{"formula": "Br4CsKPd", "sg": "Pmmm, no. 47", "case": "+6.75% shear strain between [100] and [010]", "xc": "DFT (PBE)", "mean distance to the closest neighbouring atom [Å]": 2.779, "shortest bond length from K to its first coordination sphere [Å]": 3.404, "largest K–ligand distance in the first coordination shell [Å]": 3.639}
{"formula": "L21 Co2GeZn", "xc": "RPBE", "cell volume per atom [Å³ per atom]": 12}